Computed values

At the r2SCAN+rVV10 level, LiSnN (space group #166) shows a density-of-states mass of the electrons of 1.32 mₑ, an electron mass in the lightest direction of 0.40 mₑ, an electron mass in the heaviest direction of 0.60 mₑ, an electrons' distance to the next band at their edge of 0.88 eV, a density-of-states mass of the holes of 15.43 mₑ and a hole mass in the lightest direction of 0.59 mₑ.
According to r2SCAN+rVV10, Mn3As2 (space group P21/m) has a density-of-states mass of the electrons of 3.96 mₑ, an electron mass in the lightest direction of 1.28 mₑ, an electron mass in the heaviest direction of 4.46 mₑ, an electrons' distance to the next band at their edge of 0.09 eV, a density-of-states mass of the holes of 0.99 mₑ and a hole mass in the lightest direction of 0.30 mₑ.
According to r2SCAN+rVV10, chromium sulfur bromide (space group #109) has a density-of-states mass of the electrons of 1.43 mₑ, an electron mass in the lightest direction of 0.75 mₑ, an electron mass in the heaviest direction of 1.33 mₑ, an electrons' distance to the next band at their edge of 0.04 eV, a density-of-states mass of the holes of 5.45 mₑ and a hole mass in the lightest direction of 1.23 mₑ.
At the r2SCAN meta-GGA level, barium zincate (space group #63) shows a density-of-states mass of the electrons of 0.44 mₑ, an electron mass in the lightest direction of 0.41 mₑ, an electron mass in the heaviest direction of 0.48 mₑ, an electrons' distance to the next band at their edge of 2.06 eV, a density-of-states mass of the holes of 5.06 mₑ and a hole mass in the lightest direction of 0.58 mₑ.
At the r2SCAN meta-GGA level, TlSbO3 (space group R-3) shows a density-of-states mass of the electrons of 1.41 mₑ, an electron mass in the lightest direction of 0.86 mₑ, an electron mass in the heaviest direction of 5.01 mₑ, an electrons' distance to the next band at their edge of 2.25 eV, a density-of-states mass of the holes of 0.97 mₑ and a hole mass in the lightest direction of 0.52 mₑ.
According to r2SCAN+rVV10, CsYCdSe₃ (space group #63) has a density-of-states mass of the electrons of 0.92 mₑ, an electron mass in the lightest direction of 0.30 mₑ, an electron mass in the heaviest direction of 1.25 mₑ, an electrons' distance to the next band at their edge of 0.35 eV, a density-of-states mass of the holes of 1.19 mₑ and a hole mass in the lightest direction of 0.37 mₑ.
According to r2SCAN+rVV10, SnP₂S₆ (space group #146) has a density-of-states mass of the electrons of 0.527 mₑ, an electron mass in the lightest direction of 0.428 mₑ, an electron mass in the heaviest direction of 0.973 mₑ, a least vertical distance from the electrons' band to the next, near its edge of 2.34 eV, a density-of-states mass of the holes of 4.611 mₑ and a hole mass in the lightest direction of 0.786 mₑ.
At the r2SCAN+rVV10 level, Bi₂Sn₂Te₅ (space group #164) shows a density-of-states mass of the electrons of 0.49 mₑ, an electron mass in the lightest direction of 0.16 mₑ, an electron mass in the heaviest direction of 0.65 mₑ, an electrons' distance to the next band at their edge of 0.19 eV, a density-of-states mass of the holes of 0.35 mₑ and a hole mass in the lightest direction of 0.24 mₑ.
At the r2SCAN+rVV10 level, MgCd₂MnTe₄ (space group #121) shows a density-of-states mass of the electrons of 0.22 mₑ, an electron mass in the lightest direction of 0.22 mₑ, an electron mass in the heaviest direction of 0.30 mₑ, an electrons' distance to the next band at their edge of 0.29 eV, a density-of-states mass of the holes of 2.22 mₑ and a hole mass in the lightest direction of 0.73 mₑ.
At the r2SCAN+rVV10 level, Cs₂Hg₃Se₄ (space group #72) shows a density-of-states mass of the electrons of 0.24 mₑ, an electron mass in the lightest direction of 0.19 mₑ, an electron mass in the heaviest direction of 0.31 mₑ, an electrons' distance to the next band at their edge of 0.74 eV, a density-of-states mass of the holes of 4.77 mₑ and a hole mass in the lightest direction of 2.08 mₑ.
According to r2SCAN+rVV10, Rb₂AgBiBr₆ (space group #225) has a density-of-states mass of the electrons of 0.75 mₑ, an electron mass in the lightest direction of 0.30 mₑ, an electron mass in the heaviest direction of 0.30 mₑ, an electrons' distance to the next band at their edge of 2.34 eV, a density-of-states mass of the holes of 1.04 mₑ and a hole mass in the lightest direction of 0.39 mₑ.
At the r2SCAN+rVV10 level, LiMnBi (space group P4/nmm) shows a density-of-states mass of the electrons of 1.11 mₑ, an electron mass in the lightest direction of 0.54 mₑ, an electron mass in the heaviest direction of 0.82 mₑ, an electrons' distance to the next band at their edge of 0.00 eV, a density-of-states mass of the holes of 1.55 mₑ and a hole mass in the lightest direction of 0.51 mₑ.